Formula, Symmetry, Case, Functional, Remark, Substitution energy E_sub [eV]
CsLiHgSe2, I-4m2, "Mg substituting for Li, 1 in 5", DFT (LDA), doubtful: it includes the strain energy of another functional's geometry, 0.76
Bi2Pd, "Fm-3m, #225", "magnesium atom occupying a bismuth lattice site (MgBi), 1 in 16", hybrid DFT (HSE06), doubtful, -0.46
MgCu2SnTe4, "I-42m, #121", "gallium atom occupying a tin lattice site (GaSn), 1 in 4", DFT (r2SCAN), -, -0.39
ordered Hf0.5Ti0.5NiGe2, "P4mm, #99", "tantalum atom occupying a hafnium lattice site (TaHf), 1 in 4", r²SCAN+SOC, doubtful: it includes the strain energy of another functional's geometry, 1.04
Mg2SiO4, "P-3m1, #164", "zirconium atom occupying a magnesium lattice site (ZrMg) (site 1 of 2), 1 in 8", MACE-MPA-0 (machine-learned potential), -, 1.22
Ge3SeTe2, P3m1, "S substituting for Se, 1 in 4", DFT (r2SCAN), -, 0.10
Ca2Ru3CoB4, "P-4m2, #115", "carbon atom occupying a boron lattice site (CB) (next to 4 Ru), 1 in 16", DFT (r2SCAN), -, 0.76
TiO, "P-62m, #189", "ruthenium atom occupying a titanium lattice site (RuTi) (6-fold site), 1 in 18", DFT (PBEsol), -, 5.20